First-principles data

DFT-PBEsol run on V2O5 in C2/c, #15, same cell size and shape as Ta2O5 finished: hole mass (harmonic mean over directions) = 1.949 m_e
hybrid DFT (HSE06) run on CrSBr in C2/m, #12 (remark: doubtful) finished: hole mass (harmonic mean over directions) = 1.255 m_e
AK13 run on Rb2CaSnTe4 in I-42m (remark: doubtful) finished: hole mass (harmonic mean over directions) = 1.366 m_e
mBEEF run on C8H12S4 in P-1, #2, 4.5 GPa finished: hole mass (harmonic mean over directions) = 2.075 m_e
DFT (r2SCAN) run on Cu2ZnSiS4 in Pmn21, #31, +1.5% uniaxial deformation along [010] finished: hole mass (harmonic mean over directions) = 0.850 m_e, energy relative to the unstrained cell = 1.165 meV/atom, uniaxial stress, positive in tension = 1.460 GPa
DFT-PBEsol run on Cd4SSe2Te in Pmm2, #25, 2 GPa (remark: doubtful) finished: hole mass (harmonic mean over directions) = 0.149 m_e
PBEsol+D3 run on CsBe4As3 in P4/mmm, #123, -3% uniaxial deformation along [001] finished: hole mass (harmonic mean over directions) = 0.231 m_e, energy relative to the unstrained cell = 3.618 meV/atom, uniaxial stress, positive in tension = -2.123 GPa
MS2 run on TaNb2VO10 in Cm, #8, 8 GPa finished: hole mass (harmonic mean over directions) = 1.840 m_e